DFT results

Formula; Case; Theory; Remark; d(Ru–O) [Å]; Shortest Ru–Ru bond [Å]; Maximum bond distance r_max(Ru–Ru) [Å]; r(Ru_surf–Cl_ads) [Å]
Ru(0001) surface with a 1/4 ML p(2×2) oxygen adlayer in hcp hollow sites; "surface Ru atom (bonded to O and 9 Ru, and to Cl of the adsorbate; 1.1 Å below the adsorbate-free surface's top heavy atom; one of 6 alike) beside reacted GaCl3 (split into ClGa (on Ru) and 2 × Cl (on Ru)), coverage 0.99 × 10¹⁴ cm⁻²"; r2SCAN+rVV10; other products may be lower; 1.99; 2.59; 2.85; 2.49